Computed values

crystal & case & functional & remark & log10 of the reaction probability per collision from the gas (300 °C, if the layer doesn't block it) \\
\hline
reaction Ru(CH2CHCHCH2)(PhEt)* → Ru(PhEt)* + CH2CHCHCH2* on Ru(0001) precovered with 1.3 PhEt per nm² & 1.59 nm² cell, PhEt: ethylbenzene & harmonic transition-state theory on r²SCAN+rVV10//rev-vdW-DF2 & the same calculation in rev-vdW-DF2 missed its lab check on clean surfaces' barriers; the barrier may be far too high, as the path may not begin at the reactant's lowest pose; DFT didn't follow the whole path; may be too fast, as any rise to the separated fragments isn't counted & 0.0 \\
dissociation of adsorbed CH$_{3}$OH into adsorbed CH$_{3}$O and H on N(CH$_{3}$)$_{2}$-precovered Mo(321) (3.6 N(CH$_{3}$)$_{2}$ per nm²) & simulation cell of 1.11 nm² in the surface plane & harmonic transition-state theory on rev-vdW-DF2 & this method missed its lab check on clean surfaces' barriers; any barrier to entering the layer is left out & -2.0 \\